r²SCAN run on FeGeAl in I4mm, tetragonal finished: DOS within ~0.2 eV of EF = 0.190 states/eV per atom, mean magnitude of the group velocity on the Fermi surface = 5.482 10⁵ m/s, spin polarization near the Fermi level = 99.98 %, maximum atom-resolved spin moment = 1.303 μB
r²SCAN run on NiPt6In in P4/mmm, tetragonal, +1% equibiaxial strain in (100) finished: DOS within ~0.2 eV of EF = 1.225 states/eV per atom, strain energy = 2.069 meV atom⁻¹, mean in-plane stress (negative in compression) = 2.059 GPa
LDA run on Ru3Ni2 in R-3m, rhombohedral finished: DOS within ~0.2 eV of EF = 1.468 states/eV per atom, spin polarization near the Fermi level = -18.08 %, maximum atom-resolved spin moment = 0.277 μB
PBEsol run on TaHfW4 in C2/m, monoclinic finished: DOS within ~0.2 eV of EF = 0.592 states/eV per atom
r²SCAN run on NbCr3Al2C2 in P3m1, trigonal, -1% equibiaxial strain in (0001) (remark: doubtful: the average over energy may be far from the value at the Fermi level itself, and can even change the other way) finished: DOS within ~0.2 eV of EF = 0.633 states/eV per atom
LDA run on CdI2-type HfTe2, under uniaxial strain of -0.8% in the [11-20] direction finished: DOS within ~0.2 eV of EF = 0.291 states/eV per atom, mean magnitude of the group velocity on the Fermi surface = 4.407 10⁵ m/s, strain energy = 0.466 meV atom⁻¹, uniaxial stress (tension positive) = -0.650 GPa
LDA run on TiTaIrRu5 in Pmm2, on the lattice of TiTaIrCo5 finished: DOS within ~0.2 eV of EF = 0.915 states/eV per atom
EV93 run on Mg2ScAu2Ga2 in R-3m finished: DOS within ~0.2 eV of EF = 0.345 states/eV per atom